Pb3S4Sn in P2_1/m, (010) face, t_film = 8.3 Å by DFT (LDA) → E_vac − E_CBM 3.71 eV
lithium bromide (LiBr), slab model of the (11-20) surface, ≈8 Å thick, Br → I substitution at the outermost Br sites by DFT-PBEsol → E_vac − E_CBM 2.25 eV